Simulation summary

Formula & System & Method & Remark & Result \\
\hline
Sb substituted for Si at the (211) twin boundary of C11b-type WSi$_2$ & areal solute density 1/0.85 nm⁻² & RPBE & not checked against measurements & solute segregation energy to the energetically preferred site from a substitutional site in bulk WSi$_2$ (negative if bound) -1.25 eV \\
Cl_Si substitutional defect at the coincidence-site interface of tetragonal-phase WSi$_2$(110) and Ti-terminated TiN(111) & solute occupying an Si site 1.1 Å from the interface plane, one per 0.71 nm², surface cells matched 4:9, rotated by 0.2°, TiN strained 1.2% and 0.4% & DFT (r2SCAN) & not checked against measurements; an idealized interface, with no sites tried inside the TiN & energy of the segregated solute minus that of the solute on a substitutional site in bulk WSi$_2$ -1.49 eV \\